formula & symmetry & functional & result \\
\hline
rhodium silicide (RhSi$_2$) & Cmce & DFT-r2SCAN & Rh 4d PDOS per atom integrated over occupied states 8.4; rhodium 4d band centre (filled states only, Fermi level at zero) -3.78 eV; Si 3p PDOS per atom integrated over occupied states 2.6; silicon 3p band centre (filled states only, Fermi level at zero) -4.30 eV \\
La$_3$Ni$_8$Zn intermetallic & R3m & DFT-r2SCAN & La 5d PDOS per atom integrated over occupied states 2.7; lanthanum 5d band centre (filled states only, Fermi level at zero) -2.87 eV; La 4f PDOS per atom integrated over occupied states 0.3; lanthanum 4f band centre (filled states only, Fermi level at zero) -1.88 eV; Ni 3d PDOS per atom integrated over occupied states 8.9; nickel 3d band centre (filled states only, Fermi level at zero) -1.83 eV \\
lanthanum gallium germanide (La$_3$Ga$_2$Ge$_4$) & C2/m & DFT-r2SCAN & La 5d PDOS per atom integrated over occupied states 2.1; lanthanum 5d band centre (filled states only, Fermi level at zero) -2.62 eV; La 4f PDOS per atom integrated over occupied states 0.2; lanthanum 4f band centre (filled states only, Fermi level at zero) -1.65 eV; Ga 4s PDOS per atom integrated over occupied states 1.1; gallium 4s band centre (filled states only, Fermi level at zero) -6.98 eV \\
manganese iron aluminum carbide (Mn$_2$FeAlC) & P4/mmm & DFT-r2SCAN & Mn 3d PDOS per atom integrated over occupied states 5.6; manganese 3d band centre (filled states only, Fermi level at zero) -2.95 eV; Fe 3d PDOS per atom integrated over occupied states 6.6; iron 3d band centre (filled states only, Fermi level at zero) -2.84 eV; Al 3p PDOS per atom integrated over occupied states 2.6; aluminum 3p band centre (filled states only, Fermi level at zero) -3.53 eV \\
BaLu2F8 & C2/m & DFT-r2SCAN & F 2p PDOS per atom integrated over occupied states 5.6; VBM-referenced center of mass of the occupied F 2p partial DOS -2.10 eV \\
tantalum rhodium telluride (Ta$_2$RhTe$_6$) & C2/m & r²SCAN+rVV10 & Te 5p PDOS per atom integrated over occupied states 4.1; tellurium 5p band centre (filled states only, Fermi level at zero) -3.04 eV \\
Ga$_2$Al$_5$ intermetallic & C2/c & DFT-r2SCAN & Ga 4s PDOS per atom integrated over occupied states 1.2; gallium 4s band centre (filled states only, Fermi level at zero) -5.69 eV; Ga 4p PDOS per atom integrated over occupied states 2.0; gallium 4p band centre (filled states only, Fermi level at zero) -4.41 eV; Al 3p PDOS per atom integrated over occupied states 2.0; aluminum 3p band centre (filled states only, Fermi level at zero) -4.56 eV \\
La$_4$NBrCl$_4$ & C2/m & r²SCAN+rVV10 & La 5d PDOS per atom integrated over occupied states 1.8; lanthanum 5d band centre (filled states only, Fermi level at zero) -2.85 eV; La 4f PDOS per atom integrated over occupied states 0.2; lanthanum 4f band centre (filled states only, Fermi level at zero) -3.04 eV; N 2p PDOS per atom integrated over occupied states 3.9; nitrogen 2p band centre (filled states only, Fermi level at zero) -3.38 eV \\
Sr$_3$Ag$_3$Al$_2$ intermetallic & Pnma & DFT-r2SCAN & Ag 4d PDOS per atom integrated over occupied states 9.8; silver 4d band centre (filled states only, Fermi level at zero) -5.25 eV; Al 3p PDOS per atom integrated over occupied states 3.0; aluminum 3p band centre (filled states only, Fermi level at zero) -1.87 eV \\
zirconium bromide (ZrBr) & R$\bar{3}$m & r²SCAN+rVV10 & Zr 4d PDOS per atom integrated over occupied states 2.9; zirconium 4d band centre (filled states only, Fermi level at zero) -2.41 eV; Br 4p PDOS per atom integrated over occupied states 5.3; bromine 4p band centre (filled states only, Fermi level at zero) -5.75 eV \\
double perovskite Sr$_2$DyRuO$_6$ & - & DFT-r2SCAN & Dy 5d PDOS per atom integrated over occupied states 1.4; VBM-referenced center of mass of the occupied Dy 5d partial DOS -3.06 eV; Ru 4d PDOS per atom integrated over occupied states 5.5; VBM-referenced center of mass of the occupied Ru 4d partial DOS -4.17 eV; O 2p PDOS per atom integrated over occupied states 5.0; VBM-referenced center of mass of the occupied O 2p partial DOS -2.50 eV \\
C$_{18}$H$_{26}$F$_{12}$HgN$_2$P$_2$S$_2$ & P$\bar{1}$ & r²SCAN+rVV10 & C 2p PDOS per atom integrated over occupied states 2.9; VBM-referenced center of mass of the occupied C 2p partial DOS -5.16 eV; P 3p PDOS per atom integrated over occupied states 0.8; VBM-referenced center of mass of the occupied P 3p partial DOS -8.19 eV; S 3p PDOS per atom integrated over occupied states 4.4; VBM-referenced center of mass of the occupied S 3p partial DOS -2.14 eV \\